Crystal	Symmetry	Functional	Remark	Mean electron effective mass [electron masses]
Ba3O8Ta2	R-3m	r²SCAN+rVV10	-	0.44
AsMn2NSr	Cmcm	r2SCAN	-	0.94
Ba4Cl5P	Immm	PBEsol	doubtful	0.52
MnNiO6Pd	P312	optB86b-vdW+U	-	1.66
KSe4TeTl	Cm	PBEsol	-	0.18
NaYSSe	R3m	PBEsol	-	0.51
PbSe2Sr	R-3m	HSE06	-	0.23
Br2Cl2Cu2KTl	C2	HSE06	-	0.95
AlAuTe4Zn2	I-42m	r2SCAN	-	0.10
LiBaScAs2	I-4m2	PBEsol	-	0.33
sodium hydrogen selenide (NaHSe)	R-3m	r2SCAN	-	0.41
CuInMgTe3	Cm	r2SCAN	-	0.12
Ge3N8SnZn4	P1	r2SCAN	-	0.17
CaF6HgZn	Imm2	r²SCAN+D4	-	0.50
Li2RbSb	Amm2	PBEsol	-	0.20
AuClCsI	Cm	WC	-	0.66